Calculated properties

formula  symmetry  case  theory  remark  result  measured
ordered Hg0.5Zn0.5SO4  Pm  -  DFT-PBEsol  -  volume 12.0 Å³/atom  -
SnO2 (tin dioxide)  P42/nmc  -  DFT-r2SCAN  doubtful: it includes the strain energy of another functional's geometry  enthalpy of formation -1.68 eV per atom  SnO2 (P42/mnm): formation enthalpy -580.8 kJ/mol (298 K, combustion calorimetry)
Al1 Ga5 P6(010) slab  Cm  17.5 Å thin film  DFT-PBE  -  conduction band minimum below the vacuum level 4.25 eV  -
CoNi2Ge6  Immm  -  MACE-MPA-0 (machine-learned potential)  -  bulk modulus B0 120 GPa  -
Cu2TeS2Se2  Fmm2  sheet, 2 layers  DFT (LDA)  doubtful  work function Φ 5.55 eV  -
ordered Ge0.5Si0.5O2  I41md  -  HSE06@PBE  -  calculated bandgap 4.99 eV  -
CaMnO3  Pnma  (100) surface, 10.7 Å film  DFT-PBE  not the ground state  average nearest-neighbour interatomic distance 1.933 Å; slab thickness d between the centres of the outermost atoms 10.01 Å; minimum atomic pair distance r_min 1.728 Å  -
ordered Hf0.5Zr0.5O2  P-4m2  fluorine substitutional on oxygen (FO) (next to 2 Zr), 25% F-doped  DFT-PBE  -  calculated energy of the lowest unoccupied state relative to the highest occupied state 0.000 eV  -